Al2PdY [Cmcm] was studied in r2SCAN, where its volume equals 19.0 Å³/atom.
Within r2SCAN+rVV10, SmKS2 [R-3m] (remark: 4f levels left out) is found to have a gap slope with pressure of -44.4 meV/GPa, a theoretical gap slope with log volume of 2.08 eV, a theoretical least direct gap slope with log volume of 2.19 eV and a hydrostatic bulk modulus of 46.8 GPa.
Within r2SCAN, La2TcO5 [I4/m] is found to have a nearest neighbours (Tc–O) of 1.92 Å and a nearest neighbours (La–O) of 2.41 Å.
K2Co(HPO3)2·2H2O [C2/m] was studied in r2SCAN+U, where its energy of formation equals -1.67 eV/atom.